1. (110) tetragonal Mg2O4Zr surface (P4122): r²SCAN ionization potential 5.92 eV